| formula | space group | functional | density [g/cm³] | energy above competing phases [meV/atom] | cohesive energy [eV/atom] | states at Fermi level [per eV per atom] |
|---|---|---|---|---|---|---|
| MgIr2O6 | P321 | r²SCAN | 9.14 | 90 | 4.93 | 0.47 |